compound  case  method  remark  result
a-InGaZnO (In:Ga:Zn = 1:1:4)  Zn atom (bonded to 5 O; 3.77 Å from the defect) at interstitial H (charge -1; as a hydroxyl; nearest metals Zn at 2.5 Å, Zn at 2.5 Å, Zn at 2.5 Å, Zn at 2.6 Å and Zn at 3.1 Å)  r2SCAN  such values missed their lab check; a learned potential made the glass; metals trap two of the electrons, and in HSE06 such forms are almost never as stable as charge +1  ⁶⁷Zn quadrupole coupling C_Q (eQV_zz/h) 17.2 MHz; electric-field-gradient (EFG) asymmetry η 0.33
amorphous InGaZnO$_4$ with a low mass density of 5.24 g cm⁻³  Zn atom (bonded to 4 O; 2.60 Å from the defect) at interstitial H (charge +1; as a hydroxyl; nearest metals Zn at 2.6 Å, Zn at 2.6 Å, In at 2.8 Å, In at 2.9 Å and Ga at 3.2 Å)  HSE06 on r2SCAN geometries  such values missed their lab check; a learned potential made the glass  ⁶⁷Zn quadrupole coupling C_Q (eQV_zz/h) -19.4 MHz
amorphous Ga-Zn oxide (Ga:Zn = 5:1)  Zn atom (bonded to 4 O; to 5 O without the defect; 3.94 Å from the defect) at an O vacancy (charge 0; the missing O was bonded to 3 Ga; nearest metals Ga at 1.5 Å, Ga at 1.6 Å, Ga at 2.2 Å, Ga at 3.4 Å and Ga at 3.7 Å)  r2SCAN  such values missed their lab check; a learned potential made the glass  ⁶⁷Zn quadrupole coupling C_Q (eQV_zz/h) 15.5 MHz; electric-field-gradient (EFG) asymmetry η 0.89
a-InGaZnO (In:Ga:Zn = 1:3:6)  Zn atom (bonded to 5 O at 1.93 to 2.20 Å), defect-free, quenched sample 1  LAK on r2SCAN geometries  such values missed their lab check; a learned potential made the glass  ⁶⁷Zn quadrupole coupling C_Q (eQV_zz/h) -12.3 MHz
a-InGaZnO (In:Ga:Zn = 1:3:2)  Zn atom (bonded to 5 O; 3.66 Å from the defect) at interstitial H (charge -1; as a hydroxyl; nearest metals Ga at 2.4 Å, Zn at 2.5 Å, In at 3.1 Å, Ga at 3.4 Å and Zn at 3.7 Å)  HSE06 on r2SCAN geometries  such values missed their lab check; a learned potential made the glass; it may ionize in a larger cell; metals trap two of the electrons, and in HSE06 such forms are almost never as stable as charge +1  ⁶⁷Zn quadrupole coupling C_Q (eQV_zz/h) -13.7 MHz
amorphous In-Ga-Zn oxide (In:Ga:Zn = 3:1:1)  Zn atom (bonded to 5 O; 2.28 Å from the defect) at interstitial H (charge -1; as a hydroxyl; nearest metals Zn at 2.3 Å, Zn at 2.4 Å, Ga at 2.5 Å, Ga at 2.6 Å and In at 2.6 Å)  HSE06 on r2SCAN geometries  such values missed their lab check; a learned potential made the glass; it may ionize in a larger cell; metals trap two of the electrons, and in HSE06 such forms are almost never as stable as charge +1  ⁶⁷Zn quadrupole coupling C_Q (eQV_zz/h) -14.1 MHz
a-InGaZnO (In:Ga:Zn = 2:3:1)  Zn atom (bonded to 5 O at 1.97 to 2.28 Å), defect-free, quenched sample 1  r2SCAN with semicore states  such values missed their lab check; a learned potential made the glass; the sign means little, as η is near 1  ⁶⁷Zn quadrupole coupling C_Q (eQV_zz/h) -17.7 MHz
indium zinc oxide (amorphous, 1 In per 5 Zn)  Zn atom (bonded to 4 O; 3.57 Å from the defect) at an O vacancy (charge 0; the missing O was bonded to 1 In and 3 Zn; nearest metals Zn at 1.6 Å, Zn at 1.7 Å, In at 2.2 Å, Zn at 2.6 Å and Zn at 3.1 Å)  r2SCAN  such values missed their lab check; a learned potential made the glass; the sign means little, as η is near 1  ⁶⁷Zn quadrupole coupling C_Q (eQV_zz/h) -15.7 MHz; electric-field-gradient (EFG) asymmetry η 0.91